Relaxed structures from a DFT study of CoSi (P213); B20 structure, in shear on (001) along [010]

They can include metastable forms, forms that only their symmetry keeps from distorting, and reference structures, such as a clean host or a free molecule. Many lattices were held, and may come from another functional.

The crystal (CoSi), relaxed in r2SCAN with its shear strain held at 1.4% and its other strains free:
{"group": "P2_1", "cell": {"a": 4.38, "b": 4.38, "c": 4.382, "beta": 90.8}, "sites": [["Co", "2a", 0.1046, 0.6454, 0.1463], ["Co", "2a", 0.3962, 0.8539, 0.6452], ["Si", "2a", 0.0932, 0.1567, 0.3438], ["Si", "2a", 0.406, 0.344, 0.8435]]}

The crystal (CoSi), relaxed in r2SCAN with its shear strain held at 3.5% and its other strains free:
{"group": "P2_1", "cell": {"a": 4.38, "b": 4.379, "c": 4.388, "beta": 92.0}, "sites": [["Co", "2a", 0.1049, 0.6449, 0.1472], ["Co", "2a", 0.3971, 0.8535, 0.6443], ["Si", "2a", 0.0923, 0.1571, 0.3441], ["Si", "2a", 0.4057, 0.3445, 0.8432]]}

The crystal (CoSi), relaxed in r2SCAN with its shear strain held at 7% and its other strains free:
{"group": "P2_1", "cell": {"a": 4.379, "b": 4.375, "c": 4.409, "beta": 93.99}, "sites": [["Co", "2a", 0.1049, 0.6439, 0.6489], ["Co", "2a", 0.3987, 0.853, 0.143], ["Si", "2a", 0.0904, 0.1575, 0.8445], ["Si", "2a", 0.4057, 0.3457, 0.3429]]}

The crystal (CoSi), relaxed in r2SCAN with its shear strain held at 10.5% and its other strains free:
{"group": "P2_1", "cell": {"a": 4.377, "b": 4.368, "c": 4.444, "beta": 95.94}, "sites": [["Co", "2a", 0.1034, 0.6427, 0.1511], ["Co", "2a", 0.4007, 0.8525, 0.6417], ["Si", "2a", 0.0879, 0.1576, 0.3447], ["Si", "2a", 0.4069, 0.3472, 0.8428]]}

The crystal (CoSi), relaxed in r2SCAN with its shear strain held at 14% and its other strains free:
{"group": "P2_1", "cell": {"a": 4.373, "b": 4.358, "c": 4.492, "beta": 97.85}, "sites": [["Co", "2a", 0.1001, 0.6414, 0.1542], ["Co", "2a", 0.4033, 0.8523, 0.6405], ["Si", "2a", 0.0847, 0.1573, 0.3445], ["Si", "2a", 0.4096, 0.3489, 0.8431]]}

The crystal (CoSi), relaxed in r2SCAN with its shear strain held at 17.5% and its other strains free:
{"group": "P2_1", "cell": {"a": 4.365, "b": 4.342, "c": 4.556, "beta": 99.69}, "sites": [["Co", "2a", 0.0921, 0.6399, 0.16], ["Co", "2a", 0.408, 0.8529, 0.6386], ["Si", "2a", 0.0789, 0.1559, 0.3441], ["Si", "2a", 0.4162, 0.3513, 0.8442]]}

The crystal (CoSi), relaxed in r2SCAN with its shear strain held at 15.75% and its other strains free:
{"group": "P2_1", "cell": {"a": 4.369, "b": 4.351, "c": 4.521, "beta": 98.78}, "sites": [["Co", "2a", 0.097, 0.6407, 0.1566], ["Co", "2a", 0.4053, 0.8525, 0.6397], ["Si", "2a", 0.0823, 0.1568, 0.3445], ["Si", "2a", 0.412, 0.3499, 0.8435]]}

The crystal (CoSi), relaxed in r2SCAN with its shear strain held at 21% and its other strains free:
{"group": "P2_1", "cell": {"a": 4.349, "b": 4.322, "c": 4.633, "beta": 101.45}, "sites": [["Co", "2a", 0.073, 0.6381, 0.169], ["Co", "2a", 0.4158, 0.8548, 0.6366], ["Si", "2a", 0.0686, 0.1523, 0.3433], ["Si", "2a", 0.4353, 0.3548, 0.8457]]}

The crystal (CoSi), relaxed in r2SCAN with its shear strain held at 16.41% and its other strains free:
{"group": "P2_1", "cell": {"a": 4.368, "b": 4.348, "c": 4.533, "beta": 99.12}, "sites": [["Co", "2a", 0.0952, 0.6404, 0.1579], ["Co", "2a", 0.4063, 0.8527, 0.6393], ["Si", "2a", 0.0809, 0.1565, 0.3445], ["Si", "2a", 0.4136, 0.3505, 0.8437]]}

The crystal (CoSi), relaxed in PBEsol with its shear strain held at 1.4% and its other strains free:
{"group": "P2_1", "cell": {"a": 4.388, "b": 4.388, "c": 4.389, "beta": 90.8}, "sites": [["Co", "2a", 0.1046, 0.6454, 0.1463], ["Co", "2a", 0.3962, 0.854, 0.6452], ["Si", "2a", 0.0929, 0.157, 0.3434], ["Si", "2a", 0.4064, 0.3436, 0.8432]]}

The crystal (CoSi), relaxed in PBEsol with its shear strain held at 3.5% and its other strains free:
{"group": "P2_1", "cell": {"a": 4.387, "b": 4.387, "c": 4.395, "beta": 92.0}, "sites": [["Co", "2a", 0.105, 0.6449, 0.6472], ["Co", "2a", 0.3971, 0.8536, 0.1443], ["Si", "2a", 0.0921, 0.1574, 0.8436], ["Si", "2a", 0.4061, 0.3442, 0.3431]]}

The crystal (CoSi), relaxed in PBEsol with its shear strain held at 7% and its other strains free:
{"group": "P2_1", "cell": {"a": 4.385, "b": 4.382, "c": 4.417, "beta": 93.99}, "sites": [["Co", "2a", 0.1049, 0.6439, 0.6488], ["Co", "2a", 0.3986, 0.8531, 0.1429], ["Si", "2a", 0.0904, 0.1578, 0.8437], ["Si", "2a", 0.4062, 0.3452, 0.343]]}

The crystal (CoSi), relaxed in PBEsol with its shear strain held at 10.5% and its other strains free:
{"group": "P2_1", "cell": {"a": 4.382, "b": 4.375, "c": 4.453, "beta": 95.94}, "sites": [["Co", "2a", 0.1034, 0.6428, 0.651], ["Co", "2a", 0.4007, 0.8527, 0.1415], ["Si", "2a", 0.088, 0.1579, 0.8436], ["Si", "2a", 0.4074, 0.3466, 0.343]]}

The crystal (CoSi), relaxed in PBEsol with its shear strain held at 14% and its other strains free:
{"group": "P2_1", "cell": {"a": 4.376, "b": 4.366, "c": 4.501, "beta": 97.84}, "sites": [["Co", "2a", 0.1, 0.6417, 0.6541], ["Co", "2a", 0.4033, 0.8525, 0.1403], ["Si", "2a", 0.085, 0.1577, 0.8432], ["Si", "2a", 0.4101, 0.3481, 0.3434]]}

The crystal (CoSi), relaxed in PBEsol with its shear strain held at 17.5% and its other strains free:
{"group": "P2_1", "cell": {"a": 4.367, "b": 4.352, "c": 4.564, "beta": 99.68}, "sites": [["Co", "2a", 0.0914, 0.6404, 0.1602], ["Co", "2a", 0.4079, 0.8532, 0.6386], ["Si", "2a", 0.0792, 0.1562, 0.3426], ["Si", "2a", 0.4172, 0.3502, 0.8443]]}

The crystal (CoSi), relaxed in PBEsol with its shear strain held at 15.75% and its other strains free:
{"group": "P2_1", "cell": {"a": 4.372, "b": 4.359, "c": 4.531, "beta": 98.77}, "sites": [["Co", "2a", 0.0961, 0.6411, 0.657], ["Co", "2a", 0.4054, 0.8528, 0.1394], ["Si", "2a", 0.0822, 0.157, 0.843], ["Si", "2a", 0.4133, 0.3491, 0.3437]]}

The crystal (CoSi), relaxed in PBEsol with its shear strain held at 21% and its other strains free:
{"group": "P2_1", "cell": {"a": 4.349, "b": 4.336, "c": 4.638, "beta": 101.46}, "sites": [["Co", "2a", 0.0693, 0.6387, 0.6696], ["Co", "2a", 0.4166, 0.8552, 0.1367], ["Si", "2a", 0.0679, 0.1523, 0.8419], ["Si", "2a", 0.439, 0.3538, 0.3453]]}

The crystal (CoSi), relaxed in PBEsol with its shear strain held at 16.56% and its other strains free:
{"group": "P2_1", "cell": {"a": 4.371, "b": 4.356, "c": 4.545, "beta": 99.2}, "sites": [["Co", "2a", 0.0945, 0.6407, 0.1582], ["Co", "2a", 0.4064, 0.853, 0.6391], ["Si", "2a", 0.081, 0.1567, 0.343], ["Si", "2a", 0.4147, 0.3496, 0.8439]]}

The crystal (CoSi), relaxed in RPBE with its shear strain held at 1.4% and its other strains free:
{"group": "P2_1", "cell": {"a": 4.455, "b": 4.455, "c": 4.457, "beta": 90.8}, "sites": [["Co", "2a", 0.1054, 0.6446, 0.1456], ["Co", "2a", 0.3954, 0.8547, 0.6444], ["Si", "2a", 0.0929, 0.157, 0.3434], ["Si", "2a", 0.4064, 0.3436, 0.8432]]}

The crystal (CoSi), relaxed in RPBE with its shear strain held at 3.5% and its other strains free:
{"group": "P2_1", "cell": {"a": 4.455, "b": 4.454, "c": 4.463, "beta": 92.0}, "sites": [["Co", "2a", 0.1057, 0.6441, 0.1463], ["Co", "2a", 0.3962, 0.8543, 0.6437], ["Si", "2a", 0.0921, 0.1574, 0.3436], ["Si", "2a", 0.4061, 0.3441, 0.8429]]}

The crystal (CoSi), relaxed in RPBE with its shear strain held at 7% and its other strains free:
{"group": "P2_1", "cell": {"a": 4.453, "b": 4.45, "c": 4.485, "beta": 93.99}, "sites": [["Co", "2a", 0.1057, 0.6432, 0.1477], ["Co", "2a", 0.3977, 0.8537, 0.6425], ["Si", "2a", 0.0904, 0.1579, 0.3439], ["Si", "2a", 0.4061, 0.3452, 0.8426]]}

The crystal (CoSi), relaxed in RPBE with its shear strain held at 10.5% and its other strains free:
{"group": "P2_1", "cell": {"a": 4.45, "b": 4.442, "c": 4.522, "beta": 95.94}, "sites": [["Co", "2a", 0.1045, 0.6422, 0.1497], ["Co", "2a", 0.3996, 0.8533, 0.6414], ["Si", "2a", 0.0881, 0.158, 0.3439], ["Si", "2a", 0.407, 0.3465, 0.8426]]}

The crystal (CoSi), relaxed in RPBE with its shear strain held at 14% and its other strains free:
{"group": "P2_1", "cell": {"a": 4.445, "b": 4.431, "c": 4.573, "beta": 97.84}, "sites": [["Co", "2a", 0.1011, 0.6413, 0.1528], ["Co", "2a", 0.4019, 0.853, 0.6406], ["Si", "2a", 0.0851, 0.1576, 0.3433], ["Si", "2a", 0.4094, 0.3481, 0.8429]]}

The crystal (CoSi), relaxed in RPBE with its shear strain held at 17.5% and its other strains free:
{"group": "P2_1", "cell": {"a": 4.437, "b": 4.415, "c": 4.639, "beta": 99.68}, "sites": [["Co", "2a", 0.0925, 0.6403, 0.1592], ["Co", "2a", 0.4066, 0.8534, 0.6393], ["Si", "2a", 0.0794, 0.1561, 0.3427], ["Si", "2a", 0.4159, 0.3503, 0.8437]]}

The crystal (CoSi), relaxed in RPBE with its shear strain held at 15.75% and its other strains free:
{"group": "P2_1", "cell": {"a": 4.442, "b": 4.423, "c": 4.604, "beta": 98.77}, "sites": [["Co", "2a", 0.0971, 0.6408, 0.1559], ["Co", "2a", 0.4042, 0.8531, 0.6399], ["Si", "2a", 0.0824, 0.1569, 0.3432], ["Si", "2a", 0.4124, 0.3492, 0.8432]]}

The crystal (CoSi), relaxed in RPBE with its shear strain held at 21% and its other strains free:
{"group": "P2_1", "cell": {"a": 4.425, "b": 4.396, "c": 4.712, "beta": 101.45}, "sites": [["Co", "2a", 0.0715, 0.6391, 0.1692], ["Co", "2a", 0.4153, 0.8551, 0.6377], ["Si", "2a", 0.0682, 0.1521, 0.3421], ["Si", "2a", 0.4361, 0.3536, 0.8446]]}

The crystal (CoSi), relaxed in RPBE with its shear strain held at 19.25% and its other strains free:
{"group": "P2_1", "cell": {"a": 4.434, "b": 4.403, "c": 4.675, "beta": 100.57}, "sites": [["Co", "2a", 0.0845, 0.6396, 0.1642], ["Co", "2a", 0.4104, 0.8541, 0.6382], ["Si", "2a", 0.0745, 0.1544, 0.3425], ["Si", "2a", 0.4229, 0.3519, 0.8445]]}

The crystal (CoSi), relaxed in RPBE with its shear strain held at 18.37% and its other strains free:
{"group": "P2_1", "cell": {"a": 4.436, "b": 4.409, "c": 4.656, "beta": 100.13}, "sites": [["Co", "2a", 0.0886, 0.6399, 0.1618], ["Co", "2a", 0.4085, 0.8538, 0.6387], ["Si", "2a", 0.0769, 0.1552, 0.3427], ["Si", "2a", 0.4193, 0.3511, 0.8441]]}

The crystal (CoSi), relaxed in RPBE with its shear strain held at 16.67% and its other strains free:
{"group": "P2_1", "cell": {"a": 4.44, "b": 4.419, "c": 4.62, "beta": 99.25}, "sites": [["Co", "2a", 0.095, 0.6405, 0.1575], ["Co", "2a", 0.4054, 0.8532, 0.6396], ["Si", "2a", 0.0808, 0.1565, 0.3431], ["Si", "2a", 0.414, 0.3498, 0.8434]]}
